1. amorphous SiO₂ with 4.1 OH/nm², reaction O-H* + Ru(tmm)(CO)3 → O-Ru(CO)3(tmm·H)* (Ru(tmm)(CO)3 = tricarbonyl(trimethylenemethane)ruthenium) at a full inhibitor layer of benzoic acid (bound by PhCOOH + OH* → C7H5O2* + H2O; 3.4 per nm²), less one molecule per cell,, 1.45 nm² cell: r²SCAN+rVV10 (remark: not checked against measurements; one patch of a glass that a learned potential made; the slab has a lower form) transition-state energy (relative to the separated reactants) 1.19 eV, activation barrier (from the adsorbed state) 2.01 eV, shift of the transition-state energy by the inhibitor (inhibited less uninhibited surface, each at its best site) 1.02 eV, reaction energy (from the separated reactants to the adsorbed products) 0.50 eV
2. pristine TiN(100), reaction TiI4 → TiI3* + I* at a full inhibitor layer of aniline (bound by aniline → C6H6N* + ½ H2; 4.5 per nm²), 1.78 nm² cell: rev-vdW-DF2//r²SCAN+rVV10 (remark: not checked against measurements; an unconfirmed saddle) transition-state energy (relative to the separated reactants) 1.81 eV, activation barrier (from the adsorbed state) 2.26 eV, shift of the transition-state energy by the inhibitor (inhibited less uninhibited surface, each at its best site) 4.91 eV
3. W(110) (clean surface), reaction [C6H5N]H* + Hf(NMe2)4 → [C6H5N]Hf(NMe2)3* + HNMe2 (Hf(NMe2)4 = tetrakis(dimethylamido)hafnium) at a full inhibitor layer of aniline (bound by aniline → C6H6N* + ½ H2; 2.7 per nm²), 1.48 nm² cell: optB88-vdW//r²SCAN+rVV10 (remark: not checked against measurements) transition-state energy (relative to the separated reactants) -0.01 eV, activation barrier (from the adsorbed state) 1.11 eV, reaction energy (from the separated reactants to the adsorbed products) -0.99 eV, reaction energy (from the separated reactants to the separated products) -0.63 eV
4. bare Ru(0001), reaction [C8H17S]* + Ru(EtCp)2 → EtCp* + [C8H17S]Ru(EtCp) (Ru(EtCp)2 = bis(ethylcyclopentadienyl)ruthenium) at a full inhibitor layer of 1-octanethiol (bound by OctSH → C8H17S* + ½ H2; 5.7 per nm²), less one molecule per cell,, 1.57 nm² cell: rev-vdW-DF2//r²SCAN+rVV10 (remark: not checked against measurements; a higher saddle may lie on the way; an inhibitor lifts off the surface, over an unknown barrier; from a constrained structure, not a true saddle; includes a rearrangement of the surface; the reference layer relaxed to a lower form; the top may be a constrained point on the way into the layer) transition-state energy (relative to the separated reactants) 2.97 eV, activation barrier (from the adsorbed state) 3.46 eV
5. bare Cu(110), reaction MoCl5 → MoCl5* (between the inhibitors) at a full inhibitor layer of aniline (bound by aniline → C6H6N* + ½ H2; 3.7 per nm²), 1.08 nm² cell: r²SCAN+rVV10 (remark: not checked against measurements; the top may be a constrained point on the way into the layer) transition-state energy (relative to the separated reactants) -1.22 eV
6. hydroxyl-covered (1̄11) face of monoclinic-phase HfO₂ with 2.3 singly coordinated and 2.3 bridging OH species per nm², reaction O-H* + MoO2Cl2 → O-MoO2Cl* + HCl at a full inhibitor layer of (dimethylamino)trimethylsilane (bound by SiMe3(NMe2) + H* → SiC3H9* + C2H7N; 3.1 per nm²), 1.31 nm² cell: ωB97M-V//r²SCAN+rVV10 (remark: not checked against measurements; from a constrained structure, not a true saddle; the products lie above the transition state) transition-state energy (relative to the separated reactants) 0.91 eV, shift of the transition-state energy by the inhibitor (inhibited less uninhibited surface, each at its best site) 2.65 eV